Calculated properties

## elementary step NH2N* + * → NH2* + N* on Rh(100)
rev-vdW-DF2 results
remark: this method missed its lab check
transition-state energy relative to the adsorbed reactant: 0.65 eV

## F interstitial near the amorphous HfO2/amorphous InGaZn4O7 interface, depth of 0.4 Å in amorphous InGaZn4O7 from interface 2, 2 Hf neighbor(s) in charge state +1, 1 Hf neighbor(s) in charge state -1
r2SCAN meta-GGA results
remark: one site in one model; includes a wider rearrangement of the stack; involves a charge at which the stack's own anions bond to each other; the defect moves or rebonds away from this site; not converged with the cell's size; its depth differs with its charge; the same calculation in HSE06 missed its lab check
U_eff (q = 0): -1.07 eV

## reaction Ni(tmeda)Cl2* + Al* → Ni(tmeda)Cl* + AlCl* on Al/Ni-terminated NiAl(110) precovered with 12.2 Al per nm², 1.64 nm² cell, tmeda: tetramethylethylenediamine
optB88-vdW//rev-vdW-DF2 results
remark: the same calculation in rev-vdW-DF2 missed its lab check on clean surfaces' barriers; an adsorbed state may be short-lived; it may split as it lands; the surface itself rearranges
transition-state energy relative to the separately adsorbed reactants: 0.37 eV

## Si2Cl6* scission to SiCl2SiCl3* + Cl* over Ni-terminated δ-phase Ni2Si (100) (lattice axes b < a < c) carrying 1.9 preadsorbed CH2CHCH2 per nm², surface cell area 1.05 nm²
harmonic transition-state theory on optB88-vdW//rev-vdW-DF2 results
remark: the same calculation in rev-vdW-DF2 missed its lab check on clean surfaces' barriers; any barrier to entering the layer is left out; the saddle is mainly another motion than the bond's breaking; may be too fast, as any rise to the separated fragments isn't counted
log10 of the reactive sticking probability at 300 °C, assuming no blocking by the layer: 0.0

## aqueous conversion of [Fe(C2H3O2)(OH)(H2O)4] (octahedral, quintet, ligand bound by 1 carboxyl O) to [Fe(C2H3O2)(OH)(H2O)2] (trigonal bipyramidal, quintet, ligand bound by 2 carboxyl O), balanced by liquid water; ligand, in any protonation state: acetate
LC-ωPBE-D3(BJ)/SMD//B3LYP-D4 with no outer waters results
remark: not checked against measurements
standard free energy change ΔG° at 25 °C: -16.1 kJ/mol

## bare Cu2O(111), Si atom (in C8H21N2Si; bonded to H and 2 N, and to O and Cu of the surface) of reacted SiH2(NEt2)2 (split into C8H21N2Si (on Cu and O) and H (on Cu)), coverage 0.81 per nm²
PBEsol ΔSCF on r2SCAN+rVV10 geometries results
remark: not checked against measurements; another termination may be more stable; the surface is metastable, as it has a lower form; includes a rearrangement of the slab; other products may be lower
Si 2p3/2 core-level binding-energy shift relative to Si bonded to 2 H and 2 N in gaseous SiH2(NEt2)2: 0.66 eV

## α-cristobalite SiO2(101) with 4.9 single silanols per nm², band of the O-H stretch of weakly hydrogen-bonded OH bonded to Si (the lower in wavenumber of 2 such; one mode per cell) at the reacting site after the step Hf-O-H* + AlMe3 → Hf-O-AlMe2* + CH4 (earlier: HfCl4 binds at O-H and loses Cl as HCl, then H2O replaces the grafted group's Cl with OH, releasing HCl (three times)), 1.6 nm² cell
rev-vdW-DF2 results
remark: the product may have lower forms
mean bond length ⟨r⟩ of the stretching bonds: 0.977 Å

## single Nb adatom on the Si-terminated (10-12) surface of C40-NbSi2, most stable termination, unreconstructed
DFT (PBEsol) results
remark: the same calculation in r2SCAN missed its lab check on pure metals' adatoms; its lowest form is Nb on Si's site plus Si adatom; a lower path may exist; this ideal face wouldn't be stable in equilibrium
migration energy Em for motion along [010]: 1.43 eV
diffusion activation energy Q = E_f + Em along [010], stoichiometric crystal at 300 °C: 2.93 eV
energy difference ΔE (saddle point minus unreconstructed defect) for the [010] migration path: 1.43 eV
migration barrier across [010]: 2.45 eV
effective diffusion barrier across [010], formation energy plus migration barrier, stoichiometric crystal at 300 °C: 3.95 eV
transition-state energy relative to the unreconstructed defect for migration perpendicular to [010]: 2.45 eV

## amorphous In-Zn oxide (In:Zn = 1:3), O atom (neighbours Zn at 1.90 Å (which has 4 O), Zn at 2.02 Å (4 O), Zn at 2.04 Å (4 O), In at 2.07 Å (5 O); 2.38 Å from the defect) at an O vacancy (charge +2; the missing O was bonded to 2 In and 2 Zn; nearest metals Zn at 2.3 Å, Zn at 2.4 Å, In at 2.5 Å, In at 2.6 Å and Zn at 2.9 Å)
HSE06 ΔSCF on r2SCAN geometries results
remark: not checked against measurements; a learned potential made the glass; without the cell's charged background, about 0.2 eV higher per unit of positive charge
oxygen 1s core-level binding energy minus its mean value in the film without defects: 0.61 eV

## Si3N4(0001) (β phase, clean surface), band of the symmetric C-H stretch of CH3 bonded to N (one mode per cell) at the reacting site after the step SiMe3(NMe2) → SiMe3* + NMe2*, cell area 1.5 nm²
rev-vdW-DF2 results
remark: not checked against measurements; the product may have lower forms
IR intensity per cell with the field normal to the surface: 41 km/mol

## a (100) superlattice of anatase TiO2 and GeO2, 2 and 2 cation planes in turn, stress-free, space group Pmna, the ideal anatase cell's axes, single domain at 0 K and fixed strain
DFT (PBEsol) results
remark: the same calculation in r2SCAN+rVV10 missed its lab check
average total (electronic + ionic) dielectric constant: 23.5
cross-plane static dielectric constant κ: 22.0
a-axis static dielectric constant: 22.0
static relative permittivity along the b axis: 30.0
c-axis static dielectric constant: 18.6

## Mo2C [Pbcn], B migration by the interstitial mechanism, at the highest saddle for diffusion along [001], B next to 6 Mo
r2SCAN meta-GGA results
net Bader charge of boron: -0.47 e
volume of the B atom's Bader basin: 8.6 Å3

## hydroxylated (111) surface of MgO bearing 13.1 bridging OH groups per nm², following uptake of 1.1 HCl molecules per nm², 0.92 nm² surface cell
r2SCAN+rVV10 results
mean Bader charge before modification of surface O bonded to 1 H of the added atoms: -1.43 e
mean net atomic charge (Bader) after modification, surface O with 1 added H neighbors: -1.38 e
average backbond length to Mg before the modification for surface O bound to 1 of the added H (intact backbonds only): 2.016 Å
mean O–Mg back-bond length after modification, intact back bonds of surface O bonded to 1 added H: 2.236 Å

## H2O* → OH* + H* on Ru(10-15) at a DMPD precoverage of 1.2 nm⁻², 1.69 nm² cell, dmpd: 2,4-dimethylpentadienyl
harmonic transition-state theory on rev-vdW-DF2 results
remark: this method missed its lab check on clean surfaces' barriers; any barrier to entering the layer is left out
log10 of the reactive sticking probability at 300 °C, assuming no blocking by the layer: -0.1

## monoclinic ZrO2, complex of carbon substituting for oxygen and magnesium substituting for zirconium (C_O–Mg_Zr), charge 0, spin 1, on the O site with 3 Zr at a mean 2.09 Å, about C1 symmetry, nucleus: O with 1 C at 1.32 Å, 1 Mg at 2.16 Å and 2 Zr at 2.21 to 2.75 Å, 1.32 Å from the atom with the most spin
PBEsol on HSE06 geometries results
Fermi contact hyperfine coupling a_iso of ¹⁷O: -4.04 MHz
anisotropic part b of the ¹⁷O hyperfine interaction (A∥ = a_iso + 2b): 11.8 MHz
¹⁷O quadrupole coupling constant: -4.90 MHz
Voronoi spin population of the atom: 0.287 electrons

## uncovered (110) face of copper, band of the antisymmetric C-H stretch of CH3 bonded to Si (6 modes per cell) at the reacting site after the step SiMe3(NMe2) → SiMe3* + NMe2*, cell area 1.1 nm²
r2SCAN+rVV10 results
remark: such values missed their lab check in r2SCAN+rVV10; the product may have lower forms
harmonic vibrational frequency (intensity-weighted average): 3065 1/cm
Morse estimate of the anharmonic vibrational wave number: 2935 1/cm
ω_harm (D in place of H): 2265 1/cm

## uncharged aqueous species [Ca(C6H6O7)(H2O)5], dodecahedral, singlet, ligand bound by 1 alcohol OH and 2 carboxyl O, protonated at carboxyl O and coordinated alcohol O; ligand, in any protonation state: citrate
ωB97M-V/SMD//B3LYP-D4 with 12 explicit outer waters results
total intrinsic atomic orbital (IAO) charge on the outer waters: -0.07 e

## amorphous In-Ga-Zn oxide (In:Ga:Zn = 2:3:1), O atom (bonded to 2 Ga and 1 Zn at 1.83 to 1.94 Å), defect-free, quenched sample 6
HSE06 on r2SCAN geometries results
remark: such values missed their lab check; a learned potential made the glass
oxygen-17 quadrupolar coupling C_Q: 5.67 MHz

## ceria (CeO2), nickel interstitial (Ni_i), chemical potentials referenced to the elemental phases
r2SCAN with HSE06 band edges results
remark: a lower state may be missing; not checked against measurements
defect formation energy at mid-gap: 1.18 eV
thermodynamically stable charge state at EF = E_VBM + Eg/2: 2 e

## an α-In2Se3-type monolayer of In2SeTe2 (Se-In-Te-In-Te from the bottom), relaxed from a polar start, fourfold metal below and sixfold above
HSE06 on r2SCAN+rVV10 geometries results
remark: not checked against measurements; another form is lower than the polar one
out-of-plane polarization P_2D (positive upward): -7.5 pC/m
electrostatic potential jump across the slab, top minus bottom vacuum: -0.847 V

## an extra Ag atom in hydrogenated amorphous silicon carbonitride (SiCN:H) with 21% H, charge -1, Fermi level at mid-gap, mean over cells' lowest sites
HSE06 on r2SCAN geometries results
remark: not checked against measurements; the glass is a bond-switching model; the guest binds to a flaw of the glass in some cells; the glass settled further in some cells
insertion energy relative to an isolated Ag atom: -0.79 eV

## TaSi2 [P6222], Hf migration by the vacancy mechanism, on Ta's site, paired with a vacancy of Ta
optB86b-vdW on r2SCAN geometries results
remark: not checked against measurements; an upper bound; activation energies built on it missed their lab check
migration barrier Em (∥ [001]): 5.51 eV
upper bound on the 3D migration barrier: 5.52 eV
energy of the highest solute–vacancy exchange transition state above the lowest-energy solute–vacancy pair: 4.76 eV

## polar orthorhombic (Pca21) HfO2 with Mg on 6.25% of the cation sites and compensating vacancies on 3.12% of the O sites, (111) film at -2% biaxial strain, one quasi-random Hf30Mg2O62 cell, uniform polarization reversal through the tetragonal structure
r2SCAN+rVV10 results
remark: not checked against measurements; the tetragonal structure is distorted
ΔEsw (switching barrier): 40.1 meV per formula unit
energy offset of the reversed-polarization state from the starting state, without dopant migration: 12.2 meV per formula unit
spontaneous polarization Ps (half the switched charge along c): 48.2 μC/cm²
Ps along the film normal: 28.8 μC/cm²

## adsorbate-free Si0.75Ge0.25(001)-(2×1) with its in-plane lattice constrained to that of Si (−1.0%), reaction Sn (adatom) + Si (top layer) → Sn (top layer) + Si (adatom) (an adatom's exchange into the top layer), 2.36 nm² surface cell
RPBE//r2SCAN+rVV10 results
remark: not checked against measurements; a spin crossing wasn't calculated; its electronic state is in doubt; one random arrangement of the alloy
energy barrier from a local minimum to a saddle point, largest along the path: 1.45 eV
back-reaction barrier (largest minimum-to-saddle climb): 1.20 eV